Simulation summary

AuCu3-type YPt3 | DFT-PBEsol | N(E) within ~0.2 eV of EF: 0.686 states/eV per atom | mean carrier speed at the Fermi energy: 4.140 10⁵ m/s | VRH shear modulus G: 86.69 GPa | polycrystalline Young's modulus (Hill): 226.9 GPa | elastic constant C11: 282.1 GPa | elastic constant C12: 155.3 GPa
A15 Ta3Si [Pm-3n] | DFT-PBEsol | lowest zone-center optical phonon frequency (negative if imaginary): -26.91 cm^-1
rock salt barium selenide | DFT-PBEsol | Hill-averaged Poisson ratio: 0.263 | longitudinal acoustic velocity (polycrystalline average): 3.730 km/s | aggregate shear-wave velocity VS: 2.117 km/s | ΘD (elastic): 213.7 K
rhombohedral germanium telluride, -2% biaxial strain in the (0001) plane | B3LYP | calculated smallest valence-to-conduction band gap at the same k-point: 1.651 eV